r²SCAN run on ReBa2O5 (Pnma, #62) finished: stiffness matrix element C44 = 40.8 GPa, stiffness matrix element C55 = 36.7 GPa, stiffness matrix element C66 = 38.6 GPa
r²SCAN run on Sr2Ru2As2N (C2/m) finished: stiffness matrix element C44 = 52.8 GPa, stiffness matrix element C55 = 41.1 GPa, stiffness matrix element C66 = 43.7 GPa, stiffness matrix element C15 = -0.8 GPa, stiffness matrix element C25 = 18.2 GPa, stiffness matrix element C35 = -9.9 GPa
r²SCAN run on Ir8Ca4P7 (P21/m, #11) finished: stiffness matrix element C11 = 268 GPa, stiffness matrix element C12 = 134 GPa, stiffness matrix element C13 = 129 GPa, stiffness matrix element C22 = 260 GPa, stiffness matrix element C23 = 126 GPa, stiffness matrix element C33 = 260 GPa
r²SCAN+rVV10 run on barium orthothiophosphate (P21/c, #14) finished: stiffness matrix element C11 = 74.0 GPa, stiffness matrix element C12 = 17.3 GPa, stiffness matrix element C13 = 17.7 GPa, stiffness matrix element C22 = 74.7 GPa, stiffness matrix element C23 = 22.3 GPa, stiffness matrix element C33 = 64.3 GPa
r²SCAN+rVV10 run on SnSc4Te4 (C2/m, #12) finished: stiffness matrix element C46 = -7.0 GPa
r²SCAN run on Co2La3Si3 (P21/m, #11) finished: stiffness matrix element C11 = 129 GPa, stiffness matrix element C12 = 44.9 GPa, stiffness matrix element C13 = 29.3 GPa, stiffness matrix element C22 = 126 GPa, stiffness matrix element C23 = 29.1 GPa, stiffness matrix element C33 = 73.0 GPa
r²SCAN run on VPd5Pt4 (C2/m) finished: stiffness matrix element C44 = 91.4 GPa, stiffness matrix element C55 = 92.4 GPa, stiffness matrix element C66 = 55.0 GPa, stiffness matrix element C15 = -16.8 GPa, stiffness matrix element C25 = -9.9 GPa, stiffness matrix element C35 = 19.2 GPa
r²SCAN+rVV10 run on Ag2TeSe2 (C2/m, #12) finished: stiffness matrix element C44 = 9.0 GPa, stiffness matrix element C55 = 11.3 GPa, stiffness matrix element C66 = 15.3 GPa, stiffness matrix element C15 = 1.6 GPa, stiffness matrix element C25 = -5.5 GPa, stiffness matrix element C35 = -8.8 GPa
r²SCAN run on SrZrP2O8 (C2/m, #12) finished: stiffness matrix element C46 = -16.7 GPa
r²SCAN run on SnZn2SiAs4 (I-4, #82) finished: stiffness matrix element C16 = -0.8 GPa
r²SCAN+rVV10 run on Nb8PtS20 (C2/m, #12) finished: stiffness matrix element C44 = 26.8 GPa, stiffness matrix element C55 = 24.8 GPa, stiffness matrix element C66 = 14.7 GPa, stiffness matrix element C15 = -17.5 GPa, stiffness matrix element C25 = -8.2 GPa, stiffness matrix element C35 = -12.9 GPa
r²SCAN run on Ba3P3N7 (P2/c) finished: stiffness matrix element C46 = -8.9 GPa
r²SCAN run on Ga2Ni5Mn (I4/mmm, #139) finished: stiffness matrix element C11 = 269 GPa, stiffness matrix element C12 = 105 GPa, stiffness matrix element C13 = 160 GPa, stiffness matrix element C33 = 210 GPa, stiffness matrix element C44 = 126 GPa, stiffness matrix element C66 = 81.4 GPa
r²SCAN+rVV10 run on TaNb2VSe8 (R3m) finished: stiffness matrix element C11 = 151 GPa, stiffness matrix element C12 = 49.4 GPa, stiffness matrix element C13 = 10.9 GPa, stiffness matrix element C33 = 46.2 GPa, stiffness matrix element C44 = 12.7 GPa, stiffness matrix element C14 = 3.0 GPa
r²SCAN run on CuLa2S4 (P21/m, #11) finished: stiffness matrix element C11 = 112 GPa, stiffness matrix element C12 = 46.2 GPa, stiffness matrix element C13 = 49.3 GPa, stiffness matrix element C22 = 115 GPa, stiffness matrix element C23 = 42.5 GPa, stiffness matrix element C33 = 139 GPa
r²SCAN run on Ir2CoW (Cmcm, #63) finished: stiffness matrix element C44 = 125 GPa, stiffness matrix element C55 = 142 GPa, stiffness matrix element C66 = 145 GPa
r²SCAN run on Zn2Ni4Y2La (C2/m, #12) finished: stiffness matrix element C11 = 132 GPa, stiffness matrix element C12 = 67.0 GPa, stiffness matrix element C13 = 70.4 GPa, stiffness matrix element C22 = 153 GPa, stiffness matrix element C23 = 80.9 GPa, stiffness matrix element C33 = 132 GPa
r²SCAN run on CuDy2Ge4O12 (P-1, #2) finished: stiffness matrix element C11 = 135 GPa, stiffness matrix element C12 = 75.8 GPa, stiffness matrix element C13 = 86.1 GPa, stiffness matrix element C22 = 177 GPa, stiffness matrix element C23 = 84.9 GPa, stiffness matrix element C33 = 200 GPa
r²SCAN run on ScGa2AlO6 (C2/c) finished: stiffness matrix element C44 = 116 GPa, stiffness matrix element C55 = 85.9 GPa, stiffness matrix element C66 = 52.7 GPa, stiffness matrix element C15 = 8.3 GPa, stiffness matrix element C25 = 24.1 GPa, stiffness matrix element C35 = -14.8 GPa
r²SCAN+rVV10 run on vanadium(V) oxyfluoride (Pc, #7) finished: stiffness matrix element C11 = 38.0 GPa, stiffness matrix element C12 = 10.9 GPa, stiffness matrix element C13 = 16.8 GPa, stiffness matrix element C22 = 29.5 GPa, stiffness matrix element C23 = 19.3 GPa, stiffness matrix element C33 = 49.5 GPa
r²SCAN run on Ti4AuN3 (P63/mmc, #194) finished: stiffness matrix element C11 = 411 GPa, stiffness matrix element C12 = 128 GPa, stiffness matrix element C13 = 149 GPa, stiffness matrix element C33 = 392 GPa, stiffness matrix element C44 = 91.1 GPa
r²SCAN run on PtPr (Cmcm, #63) finished: stiffness matrix element C44 = 38.0 GPa, stiffness matrix element C55 = 39.1 GPa, stiffness matrix element C66 = 24.1 GPa
r²SCAN+rVV10 run on La3SnN2 (Pmmn) finished: stiffness matrix element C11 = 106 GPa, stiffness matrix element C12 = 55.4 GPa, stiffness matrix element C13 = 47.5 GPa, stiffness matrix element C22 = 141 GPa, stiffness matrix element C23 = 28.6 GPa, stiffness matrix element C33 = 57.6 GPa
r²SCAN run on Cu2CoLa8 (C2/m, #12) finished: stiffness matrix element C46 = 2.2 GPa